Computed values

Interstitial Cl in HfC in Fm-3m (most stable site, Cl takes a site of C and pushes that atom out, Cl next to 6 Hf and 2 C, host C displaced off the lattice sites) was studied in DFT-r2SCAN, where its vibrational energy ħω of Cl in the fixed host (lowest of three modes) equals 40 meV, its vibrational energy ħω of Cl in the fixed host (middle of three modes) equals 41 meV and its vibrational energy ħω of Cl in the fixed host (highest of three modes) equals 43 meV.
Chlorine diffusing interstitially in TaB2 in P6/mmm, #191 (highest saddle point for diffusion in the (001) plane, Cl coordinated by 2 B and 2 Ta) was studied in DFT-r2SCAN (remark: the real crystal is probably full of vacancies, unlike this ideal one), where its vibrational energy ħω of Cl in the fixed host (lower of two modes across the path) equals 65 meV and its vibrational energy ħω of Cl in the fixed host (higher of two modes across the path) equals 65 meV.
Chlorine diffusing interstitially in Pd2Si in P-62m, #189 (on the way Cl takes a site of Pd and pushes that atom out, at the highest saddle for diffusion in three dimensions, Cl next to 1 Si and 4 Pd, host Si/Pd displaced off the lattice sites) was studied in DFT-r2SCAN, where its vibrational energy ħω of Cl in the fixed host (lower of two modes across the path) equals 24 meV and its vibrational energy ħω of Cl in the fixed host (higher of two modes across the path) equals 34 meV.
Chlorine diffusing interstitially in ZrSi2 in Cmcm, #63 (equilibrium configuration Cl replacing Si (host Si ejected), highest transition state on the [100] path, 2 Zr and 8 Si nearest neighbours, Si sublattice displaced off ideal sites) was studied in DFT-r2SCAN, where its vibrational energy ħω of Cl in the fixed host (lowest of three modes) equals 14 meV, its vibrational energy ħω of Cl in the fixed host (middle of three modes) equals 22 meV and its vibrational energy ħω of Cl in the fixed host (highest of three modes) equals 40 meV.